First-principles data

| Crystal | Symmetry | Method | Calculated band gap [eV] |
|---|---|---|---|
| Ta2CrS6 | C2/m | HSEsol | 0.00 |